the coincidence interface of Mo(110) with two sheets of graphene (matched at 16:22 surface cells, rotated by 6.2°, graphene strained by -0.1% and -2.6%) was studied in r2SCAN+rVV10 (remark: an idealized interface; a lower structure may exist; its dispersion energy is unsure), where its shortest Mo-C distance across the interface equals 2.25 Å.